DFT results

formula  symmetry  case  method  remark  result
rutile titania  -  Ti-site Cr, overall spin moment 0 μB when the defect charge is +2, 1 μB when it is +1  DD-r2SCAN  a lower electronic state was found; depends on the cell's size; such values missed their lab check  reorganisation energy λ for q = +2, starting at the q = +1 equilibrium geometry 1.15 eV; Huang–Rhys S of the final charge state +2 after a vertical transition at the geometry of charge state +1 29; accepting-mode phonon energy ħΩ for charge state +2, along the +2/+1 configuration coordinate 34 meV; reorganisation energy λ for q = +1, starting at the q = +2 equilibrium geometry 1.08 eV; Huang–Rhys S of the final charge state +1 after a vertical transition at the geometry of charge state +2 40; accepting-mode phonon energy ħΩ for charge state +1, along the +2/+1 configuration coordinate 22 meV
rhombohedral barium titanium oxide  -  Ba-site K  r2SCAN with HSE06 band edges  the host's gap is unsure; the carriers probably lie mostly on the host's atoms; this method missed its lab check  transition level ε(+/-) measured from the VBM 0.51 eV; transition level ε(+/-) measured down from the CBM 3.45 eV
gallium zinc oxide (amorphous, 5 Ga per 1 Zn)  -  Ga atom (bonded to 4 O; 3.95 Å from the defect) at interstitial H (charge +1; as a hydroxyl; nearest metals Ga at 2.3 Å, Ga at 2.4 Å, Ga at 2.5 Å, Ga at 2.6 Å and Ga at 3.4 Å)  DFT (r2SCAN)  such values missed their lab check; a learned potential made the glass; includes a lasting rearrangement of the glass  C_Q(⁷¹Ga) -8.7 MHz; quadrupolar asymmetry parameter ηQ 0.77
the reaction CH3NCH* → CH3N* + CH* on Co/Si-terminated CoSi2(110)  -  -  optB88-vdW//rev-vdW-DF2  the same calculation in rev-vdW-DF2 missed its lab check  intrinsic activation energy of the surface step, from the adsorbed reactant 1.04 eV
hydroxylated (101) face of α-cristobalite SiO2 with 4.9 OH nm⁻² present as single silanols  -  band of the umbrella of CH3 bonded to Al (4 modes per cell) at the reacting site after the step O-SiMe3* + Al2Me6 → O-Al2Me5* + SiMe4 (earlier: SiMe3(NMe2) binds at O-H and loses NMe2 as HNMe2), computational cell 1.6 nm² in area  DFT (PBEsol)  such values missed their lab check in r2SCAN+rVV10; the product may have lower forms  harmonic band position averaged over modes with intensities as weights 1143 cm-1
cadmium(II) telluride  -  Te self-interstitial, overall spin moment 1 μB when the defect charge is +1, 0 μB when it is 0  HISS  such barriers missed their lab check, and real ones can be far lower  activation barrier for capture of a hole at charge 0, Marcus model 0.01 eV
Ta(NMe2)5 adsorbed on fluorinated bixbyite In2O3(111), with 3.4 bridging F per nm²  -  adsorbed as the whole molecule, 0.56 per square nanometre  r2SCAN+rVV10 in VASP  not checked against measurements; a bond of the surface opens  E_ads (negative for stable adsorption) -2.10 eV
reconstructed, unterminated β-Si3N4(0001) slab  -  one impact of a neutral 35 eV Ar atom, along the surface normal, targeted 0.1 Å off the highest Si atom, path 0.10 Å from Si (0.6 Å below the top) and 1.66 Å from N (at the top), 0 K slab, depth zero at the host's highest atom, positive downward  r2SCAN molecular dynamics  one trajectory, not a mean  distance of the incident particle from the nearest target atom 50.3 fs into the simulation 2.78 angstrom; distance of the incident particle from the nearest target atom 70.6 fs into the simulation 3.21 angstrom; distance of the incident particle from the nearest target atom 90.8 fs into the simulation 3.24 angstrom; distance of the incident particle from the nearest target atom 110 fs into the simulation 3.52 angstrom
V adatom on Pd(111)  -  -  transition-state theory on r2SCAN+rVV10 with PBEsol's prefactor  this method missed its lab check on barriers; functionals disagree on its spin; the slab's magnetism may be an artefact; only a scale, as the barrier is under 3 kT  adatom hop rate per path along the easy diffusion direction at 250 °C 3.3e+11 s⁻¹; adatom hop rate per path along the easy diffusion direction at 400 °C 6.1e+11 s⁻¹
gallium aluminum phosphide (GaAl3P4)  P-43m  interstitial Si atom, atomically ordered alloy  hybrid DFT (HSE06)  -  shortest Si–P bond length, q = +1 2.25 angstrom; shortest Si–Ga bond length, q = 0 2.26 angstrom; shortest Si–Ga bond length, q = -1 2.28 angstrom
CHOH adsorbed on the Rh(111) surface with 1.9 preadsorbed EtCp ligands per nm²  -  slab area 1.57 × 10⁻¹⁴ cm² per cell  optB88-vdW//rev-vdW-DF2  the same calculation in rev-vdW-DF2 missed its lab check on clean surfaces  formation energy referenced to gas-phase CH4, H2O and H2 1.26 eV
gallium zinc oxide (amorphous, 1 Ga per 2 Zn)  -  O atom (bonded to 3 Zn at 1.83 to 1.97 Å), quenched, defect-free, sample ID 4  LAK on r2SCAN geometries  such values missed their lab check; a learned potential made the glass  oxygen-17 quadrupolar coupling C_Q 4.84 MHz